First-principles data

When the first transition state in the aqueous oxidation of the Si-Si bond of SiH3-SiH3 (a cluster model of silicon) by H2O2 with HCl (3 further explicit waters, etchant at 1 mol/L, its parts already together, multistep oxidation; at this point: Si-O forms) is calculated with ωB97M-V/SMD//B3LYP-D4 (remark: the vibrations don't confirm a saddle), the Wiberg bond order between the central Si and the leaving Si is 0.99, the IAO charge on the central Si atom is 0.47 e, the IAO atomic charge on the departing Si atom is 0.36 e and the Si-O WBO (bond being formed) is 0.18.
When the second transition state in the aqueous oxidation of the Si-Si bond of SiH₂(SiH₃)-SiH₃ (a cluster model of silicon) by HO₂⁻ (1 further explicit water, etchant at 1 mol/L, multistep oxidation; at this point: Si-O forms, Si-Si breaks and O-O breaks) is calculated with ωB97M-V/SMD//B3LYP-D4, the Wiberg bond order between the central Si and the leaving Si is 0.62, the IAO charge on the central Si atom is 0.09 e, the IAO atomic charge on the departing Si atom is 0.72 e and the Si-O WBO (bond being formed) is 0.15.
When the intermediate in the aqueous cleavage of the Si-Si bond of SiH2-SiH2 in the ring SiH2(SiH2)5 (a cluster model of amorphous silicon) by HF (3 further explicit waters, etchant at 1 mol/L, associative path; at this point: adduct) is calculated with ωB97M-V/SMD//B3LYP-D4, the Wiberg bond order between the central Si and the leaving Si is 0.96, the IAO charge on the central Si atom is 0.54 e, the IAO atomic charge on the departing Si atom is 0.16 e and the bond order (Wiberg) of the new Si–F linkage is 0.28.
We ran ωB97M-V/SMD//B3LYP-D4 on the first intermediate in the aqueous cleavage of the Si-Si bond of SiH-Si at a corner of a ten-atom cage cut from silicon and capped with H, as on a (111) face (a cluster model of silicon) by HF2⁻ with NH4⁺ (3 further explicit waters, etchant at 1 mol/L, its parts already together, associative path; at this point: adduct) and found that its Wiberg bond order between the central Si and the leaving Si is 0.96, its IAO charge on the central Si atom is 0.39 e, its IAO atomic charge on the departing Si atom is 0.20 e and its bond order (Wiberg) of the new Si–F linkage is 0.27.
We ran ωB97M-V/SMD//B3LYP-D4 on the first transition state in the aqueous oxidation of the Si-Si bond of SiF3-Si(OH)3 (a cluster model of silicon) by peracetic acid (3 further explicit waters, etchant at 1 mol/L, multistep oxidation; at this point: Si-O forms and H transfer) and found that its Wiberg bond order between the central Si and the leaving Si is 0.80, its IAO charge on the central Si atom is 1.54 e, its IAO atomic charge on the departing Si atom is 1.51 e and its Si-O WBO (bond being formed) is 0.22.
When the intermediate in the aqueous cleavage of the Si-Si bond of SiH(SiH3)2-SiH3 (a cluster model of silicon) by HF (1 further explicit water, etchant at 1 mol/L, associative path; at this point: adduct) is calculated with ωB97M-V/SMD//B3LYP-D4, the Wiberg bond order between the central Si and the leaving Si is 0.69, the IAO charge on the central Si atom is 0.47 e, the IAO atomic charge on the departing Si atom is 0.14 e and the bond order (Wiberg) of the new Si–F linkage is 0.35.
When the first transition state in the aqueous oxidation of the Si-Si bond of Si(NH2)3-SiH3 (a cluster model of silicon-rich nitride) by peracetic acid (3 further explicit waters, etchant at 1 mol/L, multistep oxidation; at this point: Si-O forms) is calculated with ωB97M-V/SMD//B3LYP-D4, the Wiberg bond order between the central Si and the leaving Si is 0.93, the IAO charge on the central Si atom is 1.34 e, the IAO atomic charge on the departing Si atom is 0.34 e and the Si-O WBO (bond being formed) is 0.19.
We ran ωB97M-V/SMD//B3LYP-D4 on TS3 of HF₂⁻ attack on the Si-Si bond of the silicon cluster model SiF₃-SiH₂OH in aqueous solution (3 further explicit waters, etchant at 1 mol/L, associative path; at this point: Si-Si breaks) and found that its Wiberg bond order between the central Si and the leaving Si is 0.06, its IAO charge on the central Si atom is 2.08 e and its IAO atomic charge on the departing Si atom is 0.10 e.